r2SCAN run on W_Ni substitution at the CSL Σ9 (221)[1-10] symmetric tilt boundary in NiAl (CsCl structure), solute concentration at the boundary of 1 atom/0.74 nm² (remark: not checked against measurements) finished: min E_seg vs. substitutional solute in bulk NiAl (E_seg < 0: segregation favored) = -0.79 eV
r2SCAN run on W substituting for Ni at the coincidence interface of NiAl(110) with N-terminated wurtzite AlN(000-1), one solute atom per 0.93 nm², matched at 8:11 surface cells, rotated by 12.4°, AlN strained by 3.7% and -2.7% (remark: not checked against measurements; an idealized interface, with no sites tried inside the AlN) finished: min E_seg vs. substitutional solute in bulk NiAl (E_seg < 0: segregation favored) = -1.12 eV